According to r2SCAN+U, Ca2RhVO6 (P2_1/c) has a ΔHf of -2.51 eV atom⁻¹.